## SiGe (space group Iba2)
SCAN+rVV10 results
density of states within about 0.2 eV of the Fermi level: 0.075 states/eV per atom